Calculated properties

DFT-HSE06 run on ferroelectric orthorhombic ZrO2, Pd atom occupying a Zr lattice site (Pd_Zr) finished: nearest-neighbour Pd–O distance, charge state -4 = 2.05 angstrom, distance of the Pd atom from the lattice site, charge -4 = 1.19 angstrom
DD-RSH-CAM run on ferroelectric orthorhombic HfO2, Pd atom occupying a Hf lattice site (Pd_Hf) finished: nearest-neighbour Pd–O distance, charge state -1 = 2.00 angstrom, distance of the Pd atom from the lattice site, charge -1 = 0.28 angstrom, nearest-neighbour Pd–O distance, charge state -2 = 2.13 angstrom, distance of the Pd atom from the lattice site, charge -2 = 0.24 angstrom, nearest-neighbour Pd–O distance, charge state -3 = 2.12 angstrom, distance of the Pd atom from the lattice site, charge -3 = 0.35 angstrom
DFT-HSE06 run on wurtzite ZnO, Pd atom occupying a Zn lattice site (Pd_Zn) finished: nearest-neighbour Pd–O distance, charge state +1 = 2.04 angstrom, distance of the Pd atom from the lattice site, charge +1 = 0.03 angstrom, nearest-neighbour Pd–O distance, charge state 0 = 2.12 angstrom, distance of the Pd atom from the lattice site, charge 0 = 0.22 angstrom, nearest-neighbour Pd–O distance, charge state -1 = 2.06 angstrom, distance of the Pd atom from the lattice site, charge -1 = 0.68 angstrom